Simulation summary

## (10-14) NiCl2 with one additional NiCl2 unit, added Ni atom (originally bonded to 4 Cl) carrying 1 I (the surface has 1 Cl fewer), A = 1.44 nm² per surface cell
r²SCAN+rVV10 results
remark: a lower magnetic state may exist
Bader charge on Ni: 0.93 e
outward displacement Δz of the nickel atom: 0.03 Å
minimum Ni-surface bond length: 2.24 Å
number of bonds anchoring the nickel atom to the surface that remain: 3

## α-quartz GeO2 (P3_121), Mg_Ge defect, charge +2, spin 2, about C1 symmetry, nucleus: O with 1 Ge at 1.80 Å, with the most spin
HSE06 results
remark: a lower, rearranged state exists; the ground state is unsure
¹⁷O HFC principal value Aii (lowest in magnitude): 14.1 MHz
intermediate-magnitude principal value of the ¹⁷O hyperfine tensor: 19.5 MHz
¹⁷O principal hyperfine coupling constant (largest in magnitude): -82.7 MHz
core-polarization contribution to the ¹⁷O isotropic hyperfine coupling constant: 32.2 MHz

## an antiparallel bilayer of GaSe-type GaTe in AbbA CbbC stacking, sites lettered from the bottom, anions in capitals
rev-vdW-DF2 results
remark: not checked against measurements
computed electronic band gap: 0.88 eV

## amorphous In-Ga-Zn oxide (In:Ga:Zn = 2:3:1), In atom (bonded to 6 O at 2.16 to 2.28 Å), defect-free, quenched sample 3
LAK on r²SCAN geometries results
remark: such values missed their lab check, which had only other elements; a learned potential made the glass; the sign means little, as η is near 1
¹¹⁵In quadrupolar coupling constant C_Q: 153 MHz

## zinc-blende ZnSe (F-43m), Pt on Zn's site
HSE06 results
emission FWHM at 300 K for hole capture in charge state -1: 0.28 eV

## amorphous In-Zn-O with In:Zn = 1:1, H atom (of a hydroxyl; nearest O at 1.007 and 1.62 Å; its O has In at 2.12 Å (which has 6 O), In at 2.18 Å (6 O)) at interstitial H (charge -1; as a hydroxyl; nearest metals In at 2.5 Å, In at 2.7 Å, In at 2.8 Å, In at 2.8 Å and In at 3.1 Å)
LAK on r²SCAN geometries results
remark: such values missed their lab check, which had only other elements; a learned potential made the glass; it may ionize in a larger cell; metals trap two of the electrons, and in HSE06 such forms are almost never as stable as charge +1
nuclear quadrupole coupling constant C_Q of ²H: 0.174 MHz
ηQ: 0.09

## fluorinated wurtzite ZnO(10-10), with 11.9 F per nm², ligand transfer F* + CH3COCl → Cl* + CH3COF, which hands Cl to a top Zn atom (originally bonded to 4 F and 1 O), 1.34 nm² cell
transition-state theory on ωB97M-V//r²SCAN+rVV10 results
remark: r2SCAN+rVV10 missed its lab check on barriers; a higher saddle may lie on the way; other bonds change too; the barrier may be largely the molecule's release from another site; the surface is metastable, as it has a lower form
base-10 logarithm of the forward rate constant in s⁻¹ at 150 °C, with the adsorbed state as the initial state: 9.0
base-10 logarithm of the forward rate constant in s⁻¹ at 250 °C, with the adsorbed state as the initial state: 9.6
base-10 logarithm of the forward rate constant in s⁻¹ at 350 °C, with the adsorbed state as the initial state: 10.1

## gas-phase dissociative electron attachment e⁻ + CoH(iPr-amd) → CoH⁻ + iPr-amd, iPr-amd: N,N'-diisopropylacetamidinato
r²SCAN-D4//ωB97X-D3(BJ) results
remark: not checked against measurements; a ground state's spin is unsure
thermochemical reaction threshold ΔE(0 K): 2.71 eV

## zinc blende GaN co-doped with 12.5% Li and 12.5% Ta on the cation sites, cell and ions relaxed to zero stress, single Ga36Li6Ta6N48 SQS cell
HSE06 on r²SCAN+rVV10 geometries results
remark: not checked against measurements
ΔE vs. wurtzite (B4): -45.6 meV per formula unit

## InAlP2 (P-4m2), Ce_In defect, chemical potentials referenced to the elemental phases
HSE06 results
remark: a hybrid suits this metal reservoir poorly; not checked against measurements
midgap formation energy: -1.39 eV
thermodynamically stable charge state at EF = E_VBM + Eg/2: 0.00 e
charge-state 0 formation energy (EF at the VB maximum): -1.39 eV

## clean TiO2-terminated (001) surface of tetragonal SrTiO3, etch step ClF3(g) → Cl (on 2 O) + 3 F (each on 1 Ti) (ClF3 breaking its Cl-F bond), A = 1.21 nm² per surface cell
RPBE//r²SCAN+rVV10 results
remark: not checked against measurements; a lower path may exist
activation energy Ea, referenced to the adsorbed state: 0.10 eV
ETS − E_separated reactants: -1.21 eV
reverse barrier: 2.83 eV

## amorphous phase of In-Ga-Zn-O with 2:1:2 cation stoichiometry, O atom (bonded to 1 Ga and 2 Zn; 2.77 Å from the defect) at interstitial H (charge -1; as H on metal; nearest metals Zn at 1.6 Å, Ga at 2.9 Å, In at 3.0 Å, Zn at 3.0 Å and In at 3.5 Å)
LAK on r²SCAN geometries results
remark: such values missed their lab check; a learned potential made the glass; usually not the lowest form at this charge
nuclear quadrupole coupling constant C_Q of ¹⁷O: 4.71 MHz

## decomposition of SiH3CH3* to CH3* + SiH3* on amidinate-covered Ni/Si-terminated NiSi(111) at 1.3 iPr-amd/nm², 1.54 nm² cell, iPr-amd: N,N'-diisopropylacetamidinate
r²SCAN+rVV10//rev-vdW-DF2 results
remark: the same calculation in rev-vdW-DF2 missed its lab check on clean surfaces' barriers; an adsorbed state may be short-lived; only an estimate, as no saddle converged
activation barrier relative to the adsorbed reactant: 1.08 eV

## Ru (P63/mmc), in shear on (11-22) along [-1-123], other stresses relaxed
PBEsol results
τ_true at shear strain γ = 1.4%: 3.20 GPa
τ_true at shear strain γ = 3.5%: 7.98 GPa
τ_true at shear strain γ = 7%: 15.6 GPa

## β-Si3N4(0001) with 6.0 NH2/nm² and 6.0 NH/nm², band of the C-C stretch of CH bonded to two C (mixed with the Si-C stretch of C bonded to two C and Si; bend of CH bonded to two C; the 3rd highest in wavenumber of 3 such; one mode per cell) at the reacting site after the step N-H* + SiPh(OMe)3 → N-SiPh(OMe)2* + MeOH, A_cell = 1.5 nm²
r²SCAN+rVV10 results
remark: such values missed their lab check in r2SCAN+rVV10; the product may have lower forms
band position (harmonic approximation): 1139 1/cm

## polar Pca2_1 Hf0.5Zr0.5O2(001) slab between the Ti faces of two TiN(111) electrodes shorted together, 8 cation planes thick, ordered alloy, rock-salt TiN strained to fit the film, abrupt single-domain model, polarization counted from cubic fluorite, with Nb in place of all the outermost cations and 1/2 O added for each outermost cation at its top interface, polarized away from the top interface
spin-polarized r²SCAN+rVV10 on geometries relaxed without spin results
remark: the same calculation in HSE06 missed its lab check; the film became distorted at an interface
electron barrier Φe at the interface with negative bound polarization charge: 1.65 eV
electron Schottky barrier height with polarization pointing toward the interface: 0.33 eV
Schottky barrier for holes ΦBp (P away from the contact): 2.92 eV
hole barrier height for polarization directed toward the interface: 4.25 eV

## clean Si-Co-Si trilayer-terminated CoSi2(111), reacted MoOCl4 (split into Cl2MoO (on Co and Si), Cl (on Si) and Cl (on Co and Si)), adsorbed at an areal density of 0.91/nm²
r²SCAN on r²SCAN+rVV10 geometries results
remark: other products may be lower
work function of the adsorbate-covered surface: 5.54 eV

## H3PO4 + Zr(OH)3(OSiF3) → SiF3(OP(O)(OH)2) + Zr(OH)4 in water, solutes in molecular (undissociated) form, 1 M in pure water, implicit solvation only
ωB97M-V/SMD//B3LYP-D4 results
remark: checked against only a few measurements
ΔG_rxn at 25 °C: 50.3 kJ mol⁻¹
electronic energy change of the reaction: 57.9 kJ mol⁻¹

## SiO2/GaN stack with interfaces on the polar GaN faces, Si atom (bonded to 3 O at 1.62 to 1.65 Å and 1 Ga at 2.49 Å; 2.9 Å from the defect's centre; 1.7 Å into the amorphous SiO2 from the interface at the Ga face (0001) of GaN) at an O vacancy with added H (charge -1; 0.9 Å into the amorphous SiO2 from the interface at the Ga face (0001) of GaN) in a stack
r²SCAN ΔSCF on HSE06 geometries results
remark: atoms' shifts narrowly missed their lab check; one small model of the interface; atoms move off their sites; the frozen core made Si's shifts 12% too large in test molecules
core-level shift (CLS) of Si 2p from its mean binding energy inside the pristine (defect-free) amorphous SiO2: -2.05 eV

## MoP (P-6m2), Cd dissolved, chemical potentials bounded by the elemental phases or spontaneous vacancy formation, competing compounds not considered
r2SCAN results
remark: this method missed its lab check; this route is in doubt
activation energy for Mo-vacancy-mediated diffusion at equilibrium under Mo-rich conditions, referenced to the most stable site: 6.95 eV
Q (V_Mo mechanism, equilibrium, P-rich, from the most stable site): 4.46 eV

## initially bare Si(111), with adatoms and rest atoms (2×2), after adsorbing 2.6 Br per nm², reaction HBr(g) → Br(surface) + 1/2 H2(g), 1.53 nm² cell
RPBE//r²SCAN+rVV10 results
remark: r2SCAN+rVV10 missed its lab check on metals
mean reaction energy between zero coverage and this coverage: -1.49 eV

## monoclinic HfO2 (P21/c), Ba on Hf's site next to W on Hf's site, charge +1, spin 1/2, about C1 symmetry, nucleus: O with 3 Hf at 2.01 to 2.88 Å, 1 O at 2.03 Å and 1 Ba at 2.45 Å, 2.03 Å from the atom with the most spin
HSE06 results
remark: a lower, rearranged state exists
l = 1 component of the spin population in the atom's PAW sphere: 0.364 electrons

## YCl3 + SiH2I2 → YCl2I + SiH2ClI (gas-phase ligand exchange)
transition-state theory with Eckart tunneling on PBE0-D3(BJ)//ωB97X-D3(BJ) results
remark: not checked against measurements
log₁₀ of the rate coefficient in cm³ molecule⁻¹ s⁻¹ at 100 °C in the high-pressure limit: -15.6
log₁₀ of the rate coefficient in cm³ molecule⁻¹ s⁻¹ at 200 °C in the high-pressure limit: -15.5
log₁₀ of the rate coefficient in cm³ molecule⁻¹ s⁻¹ at 300 °C in the high-pressure limit: -15.4
log₁₀ of the rate coefficient in cm³ molecule⁻¹ s⁻¹ at 400 °C in the high-pressure limit: -15.3

## amorphous InGaZnO4 network, reaction Ga-O + HCl → Ga-Cl + H-O of one molecule with one Ga-O bond, single site picked for low TS energy, d(Ga–O) = 1.87 Å, attacked Ga coordination 5 O, leaving O coordination 2 Ga + 1 Zn, angles to the bond at that O = 115°, 123°
rev-vdW-DF2 on r²SCAN+rVV10 geometries results
remark: the same calculation in r2SCAN+rVV10 missed its lab check on reaction energies; a learned potential made the glass; other bonds change too; the search is unsure in glasses with a metal; the molecule falls apart with no barrier; the attacked bond doesn't fully break; includes a lasting rearrangement of the glass
ΔrE relative to the infinitely separated molecule and glass, negative if exoergic: -0.13 eV

## reaction Ir(MeCp)(cod)* → Ir(cyclo[CCH2CH2CHCHCH2CH2CH])(MeCp)* + H* on Ir(111) precovered with 3.7 NH per nm², 1.61 nm² cell, cod: 1,5-cyclooctadiene
rev-vdW-DF2 results
remark: this method missed its lab check on clean surfaces' barriers; the layer has a lower arrangement that the search missed; the search may have missed a lower arrangement of the layer; it binds differently on the clean surface; the clean surface's value is doubtful
ETS(covered) − ETS(clean), both relative to the gas phase: 0.96 eV

## Si0.5Ge0.5(100), with OH on each dimer's Si and H on its Ge, on alternate sides of the row, band of the symmetric Si-C stretch of CH3 bonded to Si (mixed with the symmetric Si-O stretch of O bonded to two Si; the higher in wavenumber of 2 such; one mode per cell) at the reacting site after the step O-H* + SiMe3(NMe2) → O-SiMe3* + HNMe2, 1.2 nm² cell
PBEsol results
remark: not checked against measurements; one random arrangement of the alloy; the product may have lower forms; rough, from few k-points
integrated IR absorption intensity per cell, summed over both in-plane polarisations: 27 km/mol

## bixbyite Sc2O3, Mo_i defect
G0W0 from r²SCAN + r²SCAN relaxation energies results
remark: a lower state may be missing; less sure for a partly filled d or f shell; the host's gap may be too narrow; not converged with the cell's size; not checked against measurements
(+/0) charge transition level above the VBM: 4.35 eV

## Sc,P-codoped polar orthorhombic HfO2 (Pca2₁) with 3.12% Sc and 3.12% P on the cation sites, 0 GPa, Hf30ScPO64 quasirandom supercell, single configuration, single domain, 1-axis on the long axis, 3-axis on the polarization vector as defined from cubic fluorite
HSE06 results
remark: not checked against measurements
elastic modulus C11: 327 GPa
elastic modulus C22: 382 GPa
elastic modulus C33: 380 GPa
elastic modulus C23: 130 GPa
elastic modulus C13: 97 GPa
elastic modulus C12: 124 GPa

## monoclinic HfO2(010) between Mo(110) electrodes with 5.6 more O per nm², O atom (bonded to 2 Hf at 2.00 to 2.07 Å and 1 Mo at 2.20 Å; 2.8 Å from the defect's centre; 2.0 Å into the monoclinic HfO2(010) from the electrode's outer plane) at Si on Mo's site (0.4 Å into the electrode from the electrode's outer plane) in a stack
r²SCAN ΔSCF results
remark: atoms' shifts narrowly missed their lab check; one small model of the interface; includes a wider rearrangement of the stack
O 1s core-level shift (CLS) referenced to the same atom in the defect-free cell: -0.30 eV

## diamond (C), (Sn_C–B_C) defect complex, 0 charge state, C_3v configuration
RPBE at r²SCAN's lattice results
mean B–C distance (defect B to 3 C neighbours): 1.532 Å

## SnS-type monolayer of Si2SeTe (Si and Se above, Si and Te below), whole-cell coherent switching, frozen lattice
r²SCAN+rVV10 results
remark: not checked against measurements; the gap closes away from the polar form, so it's sensitive to the k-mesh
polarisation switching barrier: 346.75 meV per 4-atom cell

## transition state of the gas-phase ligand exchange Sc(Me-amd)Cp2 + Si2H6 → ScHCp2 + CH3NC(CH3)N(CH3)SiH2SiH3, singlet path, step 2 of 2; Me-amd: N,N'-dimethylacetamidinate
ωB97X-D3(BJ) results
Si-N bond distance (bond that forms during the reaction): 1.95 Å
Mayer bond order for the silicon–nitrogen bond established in the course of the reaction: 0.64